{"formula": "W", "case": "(001)-oriented film, approximately 14 Å thick, with Mo on the outermost W sites", "xc": "GGA-PBE", "mean nearest-neighbor separation [Å]": 2.704, "geometric thickness (center to center of the outermost atoms) [Å]": 12.38, "distance from a substituent to the closest unsubstituted atom of the slab [Å]": 2.650}
{"formula": "Si₂CGe (112̄0) surface", "sg": "No. 156", "case": "t_film = 5.2 Å", "xc": "GGA-PBE", "mean nearest-neighbor separation [Å]": 2.003, "slab thickness between the outermost nuclei [Å]": 4.649, "closest atom–atom distance [Å]": 1.799}
{"formula": "MgY₂", "sg": "No. 155", "xc": "RPBE", "near-Fermi-level density of states (DOS, window half-width ≈ 0.4 eV) [states/eV per atom]": 1.300}
{"formula": "antifluorite Mg₂Si (111) surface", "case": "t_film = 11.0 Å", "xc": "GGA-PBEsol", "calculated electronic band gap [eV]": 0.47, "measured": "bulk Mg2Si (antifluorite, Fm-3m): band gap = 0.78 eV"}
{"formula": "PbSn₃O₄", "sg": "No. 38", "xc": "optB86b-vdW", "calculated electronic band gap [eV]": 0.24}
{"formula": "chalcopyrite LiInTe₂ (110) surface", "case": "t_film = 6.9 Å", "xc": "GGA-PBE", "surface formation energy [J m⁻²]": 0.29}
{"formula": "corundum-type Tl₂O₃", "xc": "HSE03", "calculated energy of the lowest unoccupied state relative to the highest occupied state [eV]": 0.000}
{"formula": "In₃GaTe₂Se₂", "sg": "No. 156", "case": "lead-for-indium substitution (Pb_In) (next to 1 In and 3 Se), 1/12 substitution", "xc": "PBE+D3(BJ)", "cell parameter a [Å]": 4.134, "unit-cell parameter c [Å]": 16.75, "mean dopant-site bond length (CN = 4) [Å]": 2.863, "ΔV_atom/V_atom [%]": 1.234}